Calculated properties

Task: estimate the r2SCAN meta-GGA result for Sr4Mo3O10 (I4/mmm, #139).
Answer: enthalpy of formation -2.68 eV per atom

Q: What does r2SCAN meta-GGA give for GdNiZn (Pnma, #62)?
A: The enthalpy of formation is -0.39 eV per atom.

Task: estimate the r2SCAN meta-GGA result for a (11-20) slab of Ti2IrGa3 (P6_3/mmc, #194).
Answer: γ_surf 1.74 J/m²

Q: What does r2SCAN meta-GGA give for a neutral N vacancy in YMoN2 (Pnma) (N-rich)?
A: The E_form is 2.23 eV.

Q: What does HSE06 hybrid DFT give for LiNiAsO4 (Imma, #74)?
A: The computed band gap Eg is 4.68 eV.

Q: What does the study of a defect in DD-RSH-CAM (with r2SCAN+rVV10's lattice and size correction) give for an oxygen interstitial in Cd3BeTe4 (P-43m, #215)?
A: The DD-RSH-CAM acceptor ionisation energy of the defect, measured from the valence band edge is 1.51 eV and the depth of the deepest CTL from the closest band edge (DD-RSH-CAM functional) is 0.90 eV.

Task: estimate the r2SCAN+rVV10 result for a helium interstitial in BiIn3Te2 (I4/mmm, #139).
Answer: interstitial helium binding energy -0.95 eV, V(host + one He atom) − V(host) 9.3 Å3 and Δμ_tot of the cell upon incorporation of a single He atom 0.00 μB

Task: estimate the r2SCAN meta-GGA result for a (1 1 5) slab of Ba5Rh14B10 (Fmmm, #69).
Answer: γ_surf 1.20 J/m²

Q: What does r2SCAN+rVV10 give for Hf7WN8 (Fm-3m)?
A: The magnetization M is 0.00 μ_B/atom.

Task: estimate the r2SCAN+rVV10 result for spinel CdSc2Se4.
Answer: shear modulus μ 21 GPa and modulus of elasticity 57 GPa

Task: estimate the the study of a defect (r2SCAN+rVV10, against HSE06's band edges, with one trapped carrier's self-interaction removed) result for sodium on the magnesium site in Mg2CdSeS2 (Cmc2_1, #36).
Answer: defect formation energy (DFE) with EF at the center of the band gap, under defect-favoring growth conditions 0.48 eV

Task: estimate the r2SCAN meta-GGA result for a (0 4 1) slab of TaTe5 (Cmcm, #63).
Answer: γ_surf 0.06 J/m²

Q: What does G0W0@r2SCAN (with r2SCAN's spin-orbit coupling added) give for InAlN2 (Pna2_1, #33)?
A: The computed Eg^dir (G0W0+SOC) is 3.07 eV and the computed Eg,dir − Eg (G0W0+SOC) is 0.00 eV.

In experiments on TeO2 (P41212), the cohesive energy is 3.57 eV per atom (heats of formation). In experiments on TeO2 (tetragonal, P41212), the density is 5.99 g/cm³ (298 K, X-ray density).
Q: What does r2SCAN meta-GGA give for paratellurite (TeO2) (spin-unpolarized)?
A: The crystal density is 5.86 g/cm³ and the cohesive energy is 3.71 eV per atom.

Q: What does r2SCAN meta-GGA give for a (1 0 0) slab of Sr2As (I4/mmm, #139)?
A: The vacuum work function is 2.55 eV.

Q: What does DFT (PBEsol) give for CaNiGe2 (Cmcm, #63)?
A: The average volume per atom is 17.9 Å³ per atom.